Computed values

formula, symmetry, system, method, remark, result
ordered Si₀.₅Ge₂.₅N₄, Pm, +0.75% isotropic strain within the (001) plane, GGA-PBEsol, -, conduction-band effective mass 0.29 m0
MnFe₂, Fmmm, "[001], [100] shear strain component = +4.5%", GGA-PBE, -, magnetic moment 1.73 μB/atom
ordered Ga₀.₅Al₀.₅As₀.₂₅Sb₀.₇₅, R3m, "-2.25% uniaxial deformation along [0001], cell otherwise fixed", GGA-PBEsol, without LO-TO splitting, highest phonon wavenumber at q = 0 (without LO–TO splitting) 340 cm^-1
WNb3Se7Te, P3m1, -0.75% biaxial strain in the (0001) plane, vdW-DF2, -, calculated E_g 0.00 eV